Simulation summary

CeRu4P12 (Im-3) by PBE0 → formation energy -0.9 eV/atom